crystal & system & method & remark & U_eff (q = 0) [eV] \\
\hline
In on Hf's site near the interface of amorphous HfO2 on amorphous In3GaZn2O8 & 0.7 Å into the amorphous HfO2 from interface 2, at a site bonded to 8 O & TASK & one site in one model; includes a wider rearrangement of the stack; involves a charge at which the stack's own anions bond to each other; the same calculation in HSE06 missed its lab check & -0.27 \\